## wurtzite-derived orthorhombic zinc tin nitride in #33
r2SCAN+rVV10 results
theoretical lowest direct bandgap: 0.537 eV

## BaSr3Zr4O12 in P-42m, +1% biaxial strain in the (001) plane, other dimensions held
HSE results
theoretical lowest direct bandgap: 5.068 eV